Simulation summary

We ran HLE17 on Cs2BiOF5 (I4mm, no. 107) and found that its mean electron mass is 2.18 m_e.
We ran r²SCAN on MnFe2Ni (I4/mmm) (remark: doubtful: it relaxed to a cell whose proportions differ from the given one's by over 8%) and found that its energy of formation is 0.01 eV/atom.
When Mo4InC2As (P-6m2, no. 187) is calculated with r2SCAN+D3(BJ)-ATM, the energy of formation is -0.10 eV/atom.
When Ru7Co (Fm-3m, no. 225) is calculated with PBEsol+DMFT, the computed band gap is 0.00 eV.